Relaxed structures from a DFT study of one impact of a neutral 25 eV Ne atom on a rearranged form of amorphous Si3N4 with F and NH; incident along the normal, aimed at a point 0.1 Å from the highest Si atom, on a line that passes 0.69 Å from F 0.6 Å above the top and 0.10 Å from Si 0.8 Å below the top

They can include metastable forms, forms that only their symmetry keeps from distorting, and reference structures, such as a clean host or a free molecule. Many lattices were held, and may come from another functional. Learned potentials proposed many of the starting structures, and made any amorphous part.

A slab after an impact (10 F, 36 H, 82 N and 62 Si atoms), relaxed in r2SCAN with the first 54 atoms held:
190
Lattice="-10.1355 10.8538 0 -11.3213 -10.8538 0 0 0 22.8" pbc="T T F"
H -9.133 -6.306 2
H -8.54 4.547 2
H -11.556 -6.593 2.169
H -15.703 2.331 2.18
H -4.975 2.331 2.18
H -10.963 4.261 2.169
H -18.052 -3.519 2.398
H -7.324 -3.519 2.398
H -15.069 -2.802 2.417
H -4.34 -2.802 2.417
H -17.973 2.948 2.589
H -7.245 2.948 2.589
H -15.792 -0.397 2.727
H -5.063 -0.397 2.727
H -16.229 4.859 2.786
H -5.5 4.859 2.786
Si -10.314 -6.276 2.898
Si -9.721 4.578 2.898
H -9.366 -2.286 3.009
H -8.773 8.568 3.009
H -11.715 -9.051 3.179
H -11.122 1.802 3.179
N -7.587 -3.935 3.282
N -6.995 6.919 3.282
N -13.239 -4.598 3.483
H -19.083 -0.472 3.474
H -8.355 -0.472 3.474
Si -16.265 1.868 3.478
Si -5.536 1.868 3.478
N -17.746 2.662 3.536
N -7.018 2.662 3.536
N -12.646 6.255 3.483
H -10.863 -1.938 3.608
N -15.983 0.144 3.553
N -5.254 0.144 3.553
H -12.725 0.884 3.606
H -1.996 0.884 3.606
H -10.27 8.916 3.608
N -10.362 -4.662 3.706
Si -14.621 -3.364 3.714
Si -3.893 -3.364 3.714
N -9.769 6.191 3.706
N -13.318 0.096 3.828
N -2.59 0.096 3.828
Si -6.53 -5.104 3.882
Si -9.091 -3.468 3.867
Si -5.938 5.75 3.882
Si -8.498 7.385 3.867
N -11.715 -2.3 4.019
N -11.122 8.554 4.019
N -10.128 -7.307 4.276
N -9.535 3.546 4.276
N -18.792 -0.411 4.433
N -8.064 -0.411 4.433
Si -11.818 -3.997 4.267
Si -11.223 6.855 4.266
Si -11.467 -8.433 4.524
N -15.894 -4.217 4.539
N -5.169 -4.223 4.543
Si -10.858 2.413 4.523
Si -14.767 0.48 4.643
Si -4.045 0.472 4.649
N -12.349 3.356 4.74
N -12.944 -7.506 4.766
Si -8.426 -7.424 4.796
Si -13.327 -5.8 4.82
N -14.23 -2.13 4.816
N -3.525 -2.112 4.79
Si -12.76 -1.194 4.813
Si -2.049 -1.201 4.798
N -15.079 2.176 4.773
N -4.339 2.168 4.786
Si -7.826 3.418 4.811
Si -12.734 5.052 4.817
N -7.441 -5.998 5.112
N -6.85 4.854 5.106
N -10.871 -9.764 5.608
N -8.946 -3.029 5.576
Si -18.592 -1.615 5.639
Si -7.857 -1.606 5.639
Si -19.282 0.797 5.585
Si -8.56 0.796 5.602
N -10.286 1.086 5.6
Si -13.861 3.043 5.631
N -8.352 7.835 5.574
N -12.224 -4.852 5.727
Si -3.146 3.046 5.669
N -11.636 6.002 5.728
N -14.715 -6.098 5.856
N -14.131 4.747 5.852
N -18.399 2.233 6.032
N -7.679 2.215 6.033
N -17.043 -2.084 6.075
N -6.314 -2.127 6.098
Si -15.364 -1.806 6.073
Si -4.633 -1.831 6.088
Si -15.594 -4.626 6.221
Si -4.838 -4.616 6.224
N -15.023 -0.117 6.259
N -4.305 -0.134 6.262
N -12.438 -0.488 6.41
N -1.738 -0.491 6.41
Si -7.327 -5.76 6.834
N -8.214 -0.364 6.814
N -18.924 -0.332 6.818
Si -6.714 5.011 6.862
Si -0.218 0.033 6.953
Si -10.917 0.066 7.003
N -13.251 2.14 6.992
N -2.518 2.144 7.047
N -4.145 -3.194 7.087
N -17.008 -4.548 7.197
Si -9.355 -3.79 7.164
N -15.018 -3.143 7.155
Si -13.688 0.444 7.164
Si -2.995 0.445 7.189
Si -8.704 7.027 7.159
N -8.943 -5.52 7.34
N -6.246 -4.537 7.261
N -8.341 5.316 7.343
Si -12.066 -5.168 7.391
Si -11.407 5.672 7.373
Si -17.723 2.379 7.648
N -16.758 3.732 7.589
N -6.031 3.711 7.633
N -11.482 -6.812 7.693
Si -17.187 -2.872 7.679
Si -6.569 -2.844 7.717
Si -7.019 2.406 7.694
N -10.87 4.039 7.711
N -10.952 -3.946 7.842
N -10.323 6.93 7.807
N -10.526 -1.344 7.914
N -9.912 9.529 7.902
Si -11.906 2.669 8.029
Si -12.521 -8.158 8.078
N -8.257 -2.845 8.203
Si -17.992 -0.275 8.233
N -7.599 8.031 8.172
N -11.535 -9.595 8.283
Si -9.877 -6.609 8.32
Si -7.331 -0.25 8.26
N -10.953 1.26 8.304
H -5.059 3.893 8.338
Si -9.24 4.198 8.349
N -13.447 -5.042 8.37
N -16.967 1.074 8.389
N -6.261 1.05 8.384
H -16.191 3.958 8.401
N -12.815 5.787 8.361
N -9.11 -8.185 8.585
H -14.061 -5.853 8.648
Si -14.213 -3.575 8.634
N -8.526 2.643 8.608
Si -13.577 7.274 8.6
N -16.767 -1.412 8.67
N -6.083 -1.432 8.678
Si -10.807 8.288 8.739
Si -11.423 -2.564 8.76
N -14.181 0.181 8.8
N -3.475 0.157 8.817
Si -9.989 -9.573 8.932
F -4.05 4.073 8.96
Si -8.643 9.18 9.028
N -13.057 -2.45 9.111
Si -9.276 -1.639 9.075
H -12.826 5.126 9.136
N -12.437 8.4 9.125
Si -15.835 -0.016 9.158
Si -5.152 -0.016 9.16
H -13.382 -1.508 9.338
H -2.635 -1.51 9.348
Si -9.491 1.372 9.295
N -19.282 -0.104 9.419
N -8.58 -0.114 9.438
F -12.687 3.003 9.401
H -13.662 0.665 9.534
H -3.015 0.707 9.545
F -13.028 -7.924 9.569
F -4.55 -3.747 9.744
F -9.959 -6.009 9.797
F -15.343 -3.678 9.756
F -9.389 4.883 9.79
N -10.363 -2.393 10.128
N -9.725 8.457 10.103
F -15.923 0.149 10.738
F -5.201 0.128 10.745
F -9.978 1.786 10.749
H -9.512 7.688 10.731
H -10.169 -3.127 10.798
